Computed values

r2SCAN run on W3Ti (Immm, No. 71), lattice fixed to that of TiCr3 (remark: without LO-TO splitting) finished: highest-frequency Γ mode without LO–TO splitting = 430 1/cm
r2SCAN run on B5PAsSb3 (R3m, No. 160), (10-10)-plane biaxial strain: +0.75% (remark: without LO-TO splitting) finished: highest-frequency Γ mode without LO–TO splitting = 738 1/cm